[LAK] aluminum gallium indium oxide (AlGaIn2O6) [R3] (remark: doubtful: it includes the strain energy of another functional's geometry): energy of mixing from AlInO3 and GaInO3 in the R3c structure = 3.926 meV/atom